First-principles data

Calculations on NbAl12 in Im-3 with MACE-MPA-0 (machine-learned potential) yield a lowest zone-center optical phonon frequency (negative if imaginary) of 126.8 cm^-1. With DFT (PBEsol), we obtain for YSc in P-6m2 (+1.2% biaxial strain in the (0001) plane) a lowest zone-center optical phonon frequency (negative if imaginary) of 116.3 cm^-1. Calculations on K3Ta2NbO9 in P4/mmm (+2.25% shear strain between [100] and [001]) with SevenNet-l3i5 (machine-learned potential) yield a lowest zone-center optical phonon frequency (negative if imaginary) of -169.5 cm^-1. Calculations on wurtzite gallium arsenide in P63mc (-1.5% biaxial strain in the (0001) plane) with DFT (PBEsol) yield a lowest zone-center optical phonon frequency (negative if imaginary) of 52.35 cm^-1.